Calculated properties

r²SCAN+rVV10 run on TmSI in Pmmn finished: hole density of states mass = 1.3 m_e, effective density of valence states at 300 K = 3.7e+19 per cm³, distance to the next valence band = 0.00 eV
r²SCAN+rVV10 run on BaH2I in Fmmm finished: hole density of states mass = 3.6 m_e, effective density of valence states at 300 K = 1.7e+20 per cm³, distance to the next valence band = 0.96 eV
r²SCAN+rVV10 run on As2Te3O11 in P-1 finished: hole density of states mass = 3.5 m_e, effective density of valence states at 300 K = 1.6e+20 per cm³, distance to the next valence band = 0.03 eV
r²SCAN+rVV10 run on MgTe in Cmcm finished: hole density of states mass = 1.5 m_e, effective density of valence states at 300 K = 4.6e+19 per cm³, distance to the next valence band = 0.31 eV
r²SCAN+rVV10 run on VS2Br2 in P-1 finished: hole density of states mass = 5.8 m_e, effective density of valence states at 300 K = 3.5e+20 per cm³, distance to the next valence band of its spin = 0.22 eV
r2SCAN meta-GGA run on In2NpCl3F3 in Amm2 finished: hole density of states mass = 0.52 m_e, effective density of valence states at 300 K = 9.3e+18 per cm³, distance to the next valence band of its spin = 1.04 eV, distance to the valence top of the other spin = 0.13 eV
r²SCAN+rVV10 run on BiI2Br in C2/m finished: hole density of states mass = 1.7 m_e, effective density of valence states at 300 K = 5.5e+19 per cm³, distance to the next valence band = 0.11 eV
r²SCAN+rVV10 run on GaSnO2Cl in P21/m finished: hole density of states mass = 2.5 m_e, effective density of valence states at 300 K = 1e+20 per cm³, distance to the next valence band = 0.88 eV
r²SCAN+rVV10 run on RhICl2 in C2/m finished: hole density of states mass = 1.6 m_e, effective density of valence states at 300 K = 5e+19 per cm³, distance to the next valence band = 0.66 eV
r²SCAN+rVV10 run on GaSbS3 in Pnma finished: hole density of states mass = 5.3 m_e, effective density of valence states at 300 K = 3.1e+20 per cm³, distance to the next valence band = 0.00 eV
r²SCAN+rVV10 run on Cu2P8Se3I2 in Pbcm finished: hole density of states mass = 6.1 m_e, effective density of valence states at 300 K = 3.8e+20 per cm³, distance to the next valence band = 0.00 eV
r²SCAN+rVV10 run on C12H12NaO12Y in C222_1 finished: hole density of states mass = 5.5 m_e, effective density of valence states at 300 K = 3.3e+20 per cm³, distance to the next valence band = 0.27 eV